V2B3 (space group Cmcm), r2SCAN structure, axes c < a < b / r2SCAN meta-GGA / a-axis ρ₀λ figure of merit in the constant-mean-free-path approximation: 10.3 ×10⁻¹⁶ Ω m² / (ρ₀λ)_b, constant mean free path: 13.0 ×10⁻¹⁶ Ω m² / ρ₀λ product along c (constant mean free path approximation): 8.15 ×10⁻¹⁶ Ω m² / resistivity scaling figure of merit ρλ (constant-λ approximation, from orientation-averaged σ): 10.1 ×10⁻¹⁶ Ω m²
Lu₅Pt₃ (space group P6₃/mcm, No. 193), geometry optimized at the r²SCAN level / DFT (PBEsol) / a-axis ρ₀λ figure of merit in the constant-mean-free-path approximation: 25.2 ×10⁻¹⁶ Ω m² / ρ₀λ product along c (constant mean free path approximation): 12.8 ×10⁻¹⁶ Ω m² / resistivity scaling figure of merit ρλ (constant-λ approximation, from orientation-averaged σ): 19.0 ×10⁻¹⁶ Ω m²
beta-WB (space group Cmcm, No. 63) / DFT (PBEsol) (remark: not checked against measurements) / a-axis ρ₀λ figure of merit in the constant-mean-free-path approximation: 8.38 ×10⁻¹⁶ Ω m² / (ρ₀λ)_b, constant mean free path: 7.38 ×10⁻¹⁶ Ω m² / ρ₀λ product along c (constant mean free path approximation): 5.68 ×10⁻¹⁶ Ω m² / direction-averaged ρ₀λ product (constant mean free path approximation): 6.96 ×10⁻¹⁶ Ω m²
orthorhombic Mo₂NiB₂, r²SCAN geometry, a < b < c setting / r2SCAN meta-GGA / a-axis ρ₀λ figure of merit in the constant-mean-free-path approximation: 18.0 ×10⁻¹⁶ Ω m² / (ρ₀λ)_b, constant mean free path: 15.6 ×10⁻¹⁶ Ω m² / ρ₀λ product along c (constant mean free path approximation): 17.8 ×10⁻¹⁶ Ω m² / resistivity scaling figure of merit ρλ (constant-λ approximation, from orientation-averaged σ): 17.0 ×10⁻¹⁶ Ω m²
BaAu₂Sn₂ (space group P4/nmm, No. 129), geometry optimized at the r²SCAN level / HSE06 hybrid DFT / a-axis ρ₀λ figure of merit in the constant-mean-free-path approximation: 12.9 ×10⁻¹⁶ Ω m² / ρ₀λ product along c (constant mean free path approximation): 30.9 ×10⁻¹⁶ Ω m² / resistivity scaling figure of merit ρλ (constant-λ approximation, from orientation-averaged σ): 16.0 ×10⁻¹⁶ Ω m²
Li₂PdAl (space group F4̄3m, No. 216) / r2SCAN meta-GGA (remark: not checked against measurements) / ρλ at constant λ: 8.25 ×10⁻¹⁶ Ω m²
YRu2Si2 (space group I4/mmm) / DFT (PBEsol) (remark: not checked against measurements) / a-axis ρ₀λ figure of merit in the constant-mean-free-path approximation: 15.3 ×10⁻¹⁶ Ω m² / ρ₀λ product along c (constant mean free path approximation): 9.13 ×10⁻¹⁶ Ω m² / direction-averaged ρ₀λ product (constant mean free path approximation): 12.5 ×10⁻¹⁶ Ω m²
L21 ScNi₂Ga, geometry optimized at the r²SCAN level / r2SCAN meta-GGA / ρλ at constant λ: 8.72 ×10⁻¹⁶ Ω m²
La₃Pt₄ (space group R3̄, No. 148), geometry optimized at the r²SCAN level / DFT (PBEsol) / a-axis ρ₀λ figure of merit in the constant-mean-free-path approximation: 37.7 ×10⁻¹⁶ Ω m² / ρ₀λ product along c (constant mean free path approximation): 20.7 ×10⁻¹⁶ Ω m² / resistivity scaling figure of merit ρλ (constant-λ approximation, from orientation-averaged σ): 29.6 ×10⁻¹⁶ Ω m²
Ni3Pb2S2 (space group R-3m), r2SCAN structure / LAK / a-axis ρ₀λ figure of merit in the constant-mean-free-path approximation: 27.3 ×10⁻¹⁶ Ω m² / ρ₀λ product along c (constant mean free path approximation): 44.6 ×10⁻¹⁶ Ω m² / resistivity scaling figure of merit ρλ (constant-λ approximation, from orientation-averaged σ): 31.4 ×10⁻¹⁶ Ω m²
Ir5Sn7 (space group I4mm), r2SCAN structure / HSE06 hybrid DFT / a-axis ρ₀λ figure of merit in the constant-mean-free-path approximation: 27.6 ×10⁻¹⁶ Ω m² / ρ₀λ product along c (constant mean free path approximation): 55.1 ×10⁻¹⁶ Ω m² / resistivity scaling figure of merit ρλ (constant-λ approximation, from orientation-averaged σ): 33.2 ×10⁻¹⁶ Ω m²
ZrCu₂P₂ (space group P3̄m1, No. 164), geometry optimized at the r²SCAN level / HSE06 hybrid DFT / a-axis ρ₀λ figure of merit in the constant-mean-free-path approximation: 60.8 ×10⁻¹⁶ Ω m² / ρ₀λ product along c (constant mean free path approximation): 36.9 ×10⁻¹⁶ Ω m² / resistivity scaling figure of merit ρλ (constant-λ approximation, from orientation-averaged σ): 50.0 ×10⁻¹⁶ Ω m²
CeCo4B4-type YRh₄B₄, geometry optimized at the r²SCAN level / r2SCAN meta-GGA / a-axis ρ₀λ figure of merit in the constant-mean-free-path approximation: 12.4 ×10⁻¹⁶ Ω m² / ρ₀λ product along c (constant mean free path approximation): 16.7 ×10⁻¹⁶ Ω m² / resistivity scaling figure of merit ρλ (constant-λ approximation, from orientation-averaged σ): 13.6 ×10⁻¹⁶ Ω m²
LaRhIn₅ (space group P4/mmm, No. 123), geometry optimized at the r²SCAN level / r2SCAN with spin–orbit coupling / a-axis ρ₀λ figure of merit in the constant-mean-free-path approximation: 16.8 ×10⁻¹⁶ Ω m² / ρ₀λ product along c (constant mean free path approximation): 25.4 ×10⁻¹⁶ Ω m² / resistivity scaling figure of merit ρλ (constant-λ approximation, from orientation-averaged σ): 18.9 ×10⁻¹⁶ Ω m²
CaSn (space group Cmcm, No. 63), relaxed using the r2SCAN functional, c the shortest axis and b the longest / LAK / a-axis ρ₀λ figure of merit in the constant-mean-free-path approximation: 30.5 ×10⁻¹⁶ Ω m² / (ρ₀λ)_b, constant mean free path: 46.8 ×10⁻¹⁶ Ω m² / ρ₀λ product along c (constant mean free path approximation): 24.7 ×10⁻¹⁶ Ω m² / resistivity scaling figure of merit ρλ (constant-λ approximation, from orientation-averaged σ): 31.7 ×10⁻¹⁶ Ω m²
Heusler LiAg2In (space group Fm-3m) / LAK (remark: not checked against measurements) / ρλ at constant λ: 9.48 ×10⁻¹⁶ Ω m²
SrRh₂Ge₂ (space group I4/mmm, No. 139), geometry optimized at the r²SCAN level / HSE06 hybrid DFT / a-axis ρ₀λ figure of merit in the constant-mean-free-path approximation: 26.8 ×10⁻¹⁶ Ω m² / ρ₀λ product along c (constant mean free path approximation): 16.5 ×10⁻¹⁶ Ω m² / resistivity scaling figure of merit ρλ (constant-λ approximation, from orientation-averaged σ): 22.2 ×10⁻¹⁶ Ω m²
Ba (space group Im-3m), r2SCAN structure / DFT (PBEsol) (remark: the structure isn't fully relaxed) / ρλ at constant λ: 27.2 ×10⁻¹⁶ Ω m²
Rh2Al9 (space group P21/c), r2SCAN structure, axes a < b < c / HSE06 hybrid DFT / resistivity scaling figure of merit ρλ (constant-λ approximation, from orientation-averaged σ): 27.2 ×10⁻¹⁶ Ω m²
RuSb (space group Pnma, No. 62) / HSE06 hybrid DFT (remark: not checked against measurements; this method has a lower state, which isn't used) / a-axis ρ₀λ figure of merit in the constant-mean-free-path approximation: 16.6 ×10⁻¹⁶ Ω m² / (ρ₀λ)_b, constant mean free path: 9.75 ×10⁻¹⁶ Ω m² / ρ₀λ product along c (constant mean free path approximation): 15.9 ×10⁻¹⁶ Ω m² / direction-averaged ρ₀λ product (constant mean free path approximation): 13.3 ×10⁻¹⁶ Ω m²
Hf₂Ni (space group I4/mcm, No. 140), geometry optimized at the r²SCAN level / LAK / a-axis ρ₀λ figure of merit in the constant-mean-free-path approximation: 38.6 ×10⁻¹⁶ Ω m² / ρ₀λ product along c (constant mean free path approximation): 24.5 ×10⁻¹⁶ Ω m² / resistivity scaling figure of merit ρλ (constant-λ approximation, from orientation-averaged σ): 32.4 ×10⁻¹⁶ Ω m²
KHg2-type SrAl₂, at the r2SCAN equilibrium geometry, lattice constants ordered a < c < b / LAK / a-axis ρ₀λ figure of merit in the constant-mean-free-path approximation: 41.2 ×10⁻¹⁶ Ω m² / (ρ₀λ)_b, constant mean free path: 103 ×10⁻¹⁶ Ω m² / ρ₀λ product along c (constant mean free path approximation): 87.8 ×10⁻¹⁶ Ω m² / resistivity scaling figure of merit ρλ (constant-λ approximation, from orientation-averaged σ): 66.1 ×10⁻¹⁶ Ω m²
Li₂AuIn (space group F4̄3m, No. 216), geometry optimized at the r²SCAN level / DFT (PBEsol) / ρλ at constant λ: 9.85 ×10⁻¹⁶ Ω m²
AuCd-type MoPt / r2SCAN (VASP) (remark: not checked against measurements) / a-axis ρ₀λ figure of merit in the constant-mean-free-path approximation: 8.84 ×10⁻¹⁶ Ω m² / (ρ₀λ)_b, constant mean free path: 7.46 ×10⁻¹⁶ Ω m² / ρ₀λ product along c (constant mean free path approximation): 18.9 ×10⁻¹⁶ Ω m² / direction-averaged ρ₀λ product (constant mean free path approximation): 10.0 ×10⁻¹⁶ Ω m²